Calculated properties

Formula; Symmetry; System; Method; Remark; Result
Al2GaN2As; P3m1; -; N12; -; computed electronic band gap 0.00 eV
AuAs3O6; P2/m; -; TM; doubtful; directional harmonic mean hole mass ⟨1/mh*⟩⁻¹ 1.870 m₀
RuTlRbF6; F-43m; -; SOGGA11; doubtful: it includes the strain energy of another functional's geometry; formation enthalpy -1.84 eV per atom
NiLiNaRbO2; I-4m2; with the lattice vectors of KNaLiNiO2; HSE; -; largest on-site spin moment 0.800 μ_B
Bi4Sn4RbCs3; Cm; uniaxially strained by -4.5% along [001]; r²SCAN; -; "lattice parameter a 29.54 angstrom; unit-cell parameter b 4.707 angstrom; c 7.603 angstrom; D_calc 5.832 g/cm³; average nearest-neighbour interatomic distance 3.259 angstrom; minimum first-shell coordination distance d_min of Rb 3.803 angstrom"
Lu2AsSb; R-3m; -; GAM; -; formation enthalpy -0.58 eV per atom
Ag3Mn2Hf; P4/mmm; -; r²SCAN; -; cell volume per atom 17.5 Å3/atom
PtMoGe; Pnma; -; SCAN+rVV10; doubtful: it includes the strain energy of another functional's geometry; formation enthalpy -0.30 eV per atom